{"formula": "CoTi3Sn2(PO4)6", "sg": "P1", "xc": "r2SCAN+U", "V/N [Å^3/atom]": 13.0}
{"formula": "BaSrBi4", "sg": "Pm", "xc": "r2SCAN+rVV10", "smallest bismuth–bismuth separation d_min [Å]": 3.09, "nearest-neighbour bond length d(Sr–Bi) [Å]": 3.49, "nearest-neighbour bond length d(Ba–Bi) [Å]": 3.56}
{"formula": "Zr4SnGe", "sg": "P4/mcc", "xc": "DFT-r2SCAN", "color coordinate L*": 75, "redness (a*)": 2, "b* (CIELAB color)": 1, "chroma in the CIE L*a*b* colour space": 2}
{"formula": "Ir2Ge5", "sg": "No. 15", "xc": "DFT-r2SCAN", "density of states at the Fermi energy [per eV per atom]": 0.31}
{"formula": "C7H5ClN2O2", "sg": "No. 2", "xc": "r2SCAN+rVV10", "ratio of bulk to shear moduli (K/G)": 2.14, "longitudinal wave velocity [km/s]": 3.41, "vt [km/s]": 1.83, "average sound speed v_avg [km/s]": 2.04, "θ_Debye [K]": 273, "lower limit of lattice thermal conductivity [W/m·K]": 0.79}
{"formula": "SnV8Ta3", "sg": "No. 156", "xc": "DFT-r2SCAN", "formation energy from the elements [eV per atom]": -0.07}
{"formula": "UPb3O6", "sg": "No. 62", "xc": "DFT-r2SCAN", "formation energy from the elements [eV per atom]": -2.12}
{"formula": "Ga3NiMg4", "sg": "No. 25", "xc": "DFT-r2SCAN", "bulk modulus [GPa]": 61}
{"formula": "PbRbPS4", "sg": "No. 19", "xc": "r2SCAN+rVV10", "electron density-of-states effective mass [m_e]": 2.1, "electron effective density of states (Nc) at 300 K [cm⁻³]": 7.9e+19, "energy offset of the second conduction band from the first [eV]": 0.00, "hole effective mass mp* [m_e]": 3.6, "hole DOS effective mass [m_e]": 8.0, "VB effective density of states at 300 K [cm⁻³]": 5.7e+20}
{"formula": "Sn2NpNaCl8", "sg": "No. 2", "xc": "r2SCAN+rVV10 shifted to the HSE06 gap", "direct absorption edge (α = 1 μm⁻¹) [eV]": 3.69, "calculated onset–gap separation (E_onset − E_gap) [eV]": 0.48, "direct absorption edge (α = 10 μm⁻¹) [eV]": 5.37, "direct absorption coefficient at 589 nm [per μm]": 0.00, "limiting efficiency of a 0.5-micrometre-thick solar cell based on the direct absorption spectrum [%]": 0.8}
{"formula": "AuMgSc", "sg": "No. 194", "xc": "DFT-r2SCAN", "formation energy from the elements [eV per atom]": -0.66}
{"formula": "Al2MnV", "sg": "No. 216", "xc": "DFT-r2SCAN", "plasma frequency [eV]": 2.57, "√⟨v_F²⟩ [×10⁵ m/s]": 2.61, "figure of merit ρ0λ [×10⁻¹⁶ Ω m²]": 23.8, "current spin polarisation P [%]": 40}
{"formula": "Ga2CuTi3", "sg": "No. 123", "xc": "DFT-r2SCAN", "average QTAIM atomic volume of Ti [Å^3]": 11.6, "average QTAIM atomic volume of Cu [Å^3]": 17.3, "average QTAIM atomic volume of Ga [Å^3]": 19.0}
{"formula": "CaMgSc4S8", "sg": "R3m", "xc": "DFT-r2SCAN", "nearest-neighbour bond length d(Sc–S) [Å]": 2.48, "nearest-neighbour bond length d(Mg–S) [Å]": 2.56, "nearest-neighbour bond length d(Ca–S) [Å]": 2.61}
{"formula": "TaRb3Te2S2", "sg": "No. 42", "xc": "r2SCAN+rVV10", "me* [m_e]": 1.10}
{"formula": "Ir2RhYB", "sg": "No. 123", "xc": "DFT-r2SCAN", "color coordinate L*": 76, "redness (a*)": 2, "b* (CIELAB color)": -3, "chroma in the CIE L*a*b* colour space": 4}
{"formula": "PbLi2Na2O4", "sg": "No. 12", "xc": "r2SCAN + spin-orbit coupling", "spin splitting of the valence band [meV]": 0.00, "linear-in-k valence-band spin-splitting parameter [eV Å]": 0.00, "conduction-electron spin splitting [meV]": 0.00, "spin-splitting coefficient α for conduction electrons [eV Å]": 0.00}
{"formula": "U3YBa4O12", "sg": "No. 12", "xc": "DFT-HSE06", "calculated minimum direct band gap [eV]": 2.12}
{"formula": "PtNi3Hf4", "sg": "No. 25", "xc": "DFT-r2SCAN", "optical dielectric constant (real part, 633 nm)": -1.3, "optical dielectric constant (imaginary part, 633 nm)": 18}
{"formula": "In2PdMg3", "sg": "No. 65", "xc": "DFT-r2SCAN", "mean Bader effective charge QB of Mg [e]": 1.53, "mean Bader effective charge QB of Pd [e]": -2.26, "mean Bader effective charge QB of In [e]": -1.17}
{"formula": "Ru2YbP2", "sg": "No. 139", "xc": "DFT-r2SCAN", "density of states at the Fermi energy [per eV per atom]": 0.45}
{"formula": "Na2ZrO6H6", "sg": "No. 147", "xc": "r2SCAN+rVV10", "me* [m_e]": 3.10}
{"formula": "SnIr2Sb", "sg": "No. 26", "xc": "DFT-r2SCAN", "plasma frequency [eV]": 3.68, "√⟨v_F²⟩ [×10⁵ m/s]": 6.48, "figure of merit ρ0λ [×10⁻¹⁶ Ω m²]": 25.3, "ωp,min [eV]": 2.98, "largest intraband plasma frequency [eV]": 4.67, "resistivity scaling figure of merit ρλ for the best axis [×10⁻¹⁶ Ω m²]": 17.0}
{"formula": "Os2KRbO8", "sg": "No. 119", "xc": "DFT-r2SCAN", "energy above the ground-state hull [meV/atom]": 43, "cohesive energy [eV per atom]": 4.74, "ρ [g/cm³]": 4.31, "energy of formation including the spin-orbit interaction [eV per atom]": -1.357}